DFT results

[r2SCAN molecular dynamics] bare MgO(100) slab, one impact of a neutral 25 eV Ar atom, incident along the normal, aimed at a point 0.1 Å from the middle of the widest gap between the top atoms, on a line that passes 1.40 Å from O at the top and 1.45 Å from Mg at the top, slab at 0 K (remark: not checked against measurements; one trajectory, not a mean): exit angle of the reflected Ar (from the normal) = 8 degrees, scattering angle of the reflected Ar (from its incident direction) = 172 degrees